First-principles data

When Al6Sb5As in Pm (-3% uniaxial strain along [100]) is calculated with DFT (LDA), the hole effective mass (harmonic mean over directions) is 0.181 m₀.
We ran DFT (LDA) on orthorhombic Pb₂TiSnO₆ in #25 and found that its hole effective mass (harmonic mean over directions) is 0.533 m₀.
We ran DFT-PBEsol on monoclinic Ba₂LaNbO₆ in #12 (remark: doubtful: the k-points may have missed a band edge, or a crossing of bands) and found that its hole effective mass (harmonic mean over directions) is 3.240 m₀.
We ran GLLB-SC on trigonal Ga₃AlP₄ in #156 and found that its hole effective mass (harmonic mean over directions) is 0.332 m₀.
We ran DFT-PBEsol on hexagonal Sc₂GaAlO₆ in #187 (ε_biax = -1% in the (0001) plane) and found that its hole effective mass (harmonic mean over directions) is 1.141 m₀.
When tetragonal ZnSnO₂ in #99 is calculated with DFT-r2SCAN (remark: doubtful), the hole effective mass (harmonic mean over directions) is 0.870 m₀.
We ran DFT-PBE on Sc2InGaS6 in P-3m1 and found that its hole effective mass (harmonic mean over directions) is 0.171 m₀.
When orthorhombic WMo₃Se₂Te₆ in #44 (strained +0.75% in shear between [001] and [100]) is calculated with rVV10 (remark: doubtful), the hole effective mass (harmonic mean over directions) is 1.337 m₀.
We ran DFT-r2SCAN on Y6TaNbO14 in C2/m (+1.5% biaxial strain in the (010) plane) and found that its hole effective mass (harmonic mean over directions) is 1.741 m₀.
We ran DFT-PBE on trigonal KTlBr₂ in #164 and found that its hole effective mass (harmonic mean over directions) is 1.196 m₀, its Hill-averaged shear modulus GH is 6.50 GPa, its Young's modulus (Voigt–Reuss–Hill average) is 16.97 GPa, its C11 is 19.83 GPa and its C12 is 10.88 GPa.
We ran DFT-r2SCAN on monoclinic ScAlO₃ (scandium aluminate) in #15 and found that its hole effective mass (harmonic mean over directions) is 0.942 m₀ and its relative energy vs. the R-3c polymorph is -0.06 meV/atom.
When monoclinic Ga₅Al₃N₈ in #8 (uniaxially strained by -0.75% along [001]) is calculated with DFT-PBEsol, the hole effective mass (harmonic mean over directions) is 0.552 m₀, the energy difference ΔE with respect to the unstrained lattice is 0.596 meV/atom and the longitudinal stress in uniaxial tension (+) or compression (−) is -2.225 GPa.
When a 2D form of GeS (germanium monosulfide) (uniaxial strain of +1.6% in the sheet plane, transverse to the shortest primitive vector) is calculated with DFT (LDA), the hole effective mass (harmonic mean over directions) is 0.203 m₀.
Measurements on SiC (phase not stated) find a hole mass of 1 m_e (mean value). We ran DFT-PBEsol on 27R-silicon carbide and found that its hole effective mass (harmonic mean over directions) is 0.623 m₀.
When trigonal LaLuO₃ (lanthanum lutetium oxide) in #156 is calculated with DFT-r2SCAN, the hole effective mass (harmonic mean over directions) is 1.234 m₀.
When monoclinic CdZn₃F₈ in #12 is calculated with DFT (LDA) (remark: doubtful), the hole effective mass (harmonic mean over directions) is 2.167 m₀.
When Pb2OF2 in C2/m is calculated with DFT-r2SCAN, the hole effective mass (harmonic mean over directions) is 0.777 m₀.
We ran DFT-PBE on Ba2HfSi2O8 in P4bm (remark: doubtful) and found that its hole effective mass (harmonic mean over directions) is 4.287 m₀.
When GeSi9 in Cm (at 3 GPa) is calculated with GFN1-xTB (tight binding), the hole effective mass (harmonic mean over directions) is 0.282 m₀.
When rhombohedral ZrGeO₄ (zirconium germanate) in #166 (strained +2.4% in shear between [1-100] and [0001]) is calculated with DFT-PBEsol (remark: doubtful), the hole effective mass (harmonic mean over directions) is 2.465 m₀.
When a 2D form of Bi₂Sb₄Se₆Te₃ is calculated with PBE+D3(BJ), the hole effective mass (harmonic mean over directions) is 0.760 m₀.
When monoclinic GeSiAs₂O in #9 (ε_biax = -3.6% in the (100) plane) is calculated with DFT (LDA), the hole effective mass (harmonic mean over directions) is 0.413 m₀.
We ran mBJ on orthorhombic Sr₂BiTaO₆ in #25 (remark: doubtful) and found that its hole effective mass (harmonic mean over directions) is 1.242 m₀.
When cubic Cs₂KInI₆ in #225 (+2.4% equibiaxial strain in (001), other strain components zero) is calculated with DFT-PBE (remark: doubtful), the hole effective mass (harmonic mean over directions) is 1.311 m₀.
We ran DFT-PBE on trigonal Sc₂InGaO₆ in #164 and found that its hole effective mass (harmonic mean over directions) is 0.665 m₀.
We ran DFT-r2SCAN on Ba3MgNb2O9 in P-3m1 (at 10 GPa) (remark: doubtful) and found that its hole effective mass (harmonic mean over directions) is 1.236 m₀.
When trigonal SnSiO₄ in #164 is calculated with DFT-PBEsol (remark: doubtful), the hole effective mass (harmonic mean over directions) is 2.349 m₀.
When monoclinic Sb₄GaVO₁₀ in #8 is calculated with DFT-PBE (remark: doubtful), the hole effective mass (harmonic mean over directions) is 3.096 m₀.
When cubic PbTiO₃ (PTO) in #221 (using the PbHfO₃ cell parameters) is calculated with r²SCAN+SOC, the hole effective mass (harmonic mean over directions) is 0.497 m₀.
We ran r²SCAN+D3(BJ) on monoclinic ZrTiCl₈ in #3 (ε_biax = +1.5% in the (001) plane) (remark: doubtful) and found that its hole effective mass (harmonic mean over directions) is 1.945 m₀.
When cubic Na₂AgSbBr₆ in #225 is calculated with LAK, the hole effective mass (harmonic mean over directions) is 0.327 m₀.
We ran DFT-PBEsol on rhombohedral NaBiO₂ in #166 and found that its hole effective mass (harmonic mean over directions) is 2.533 m₀.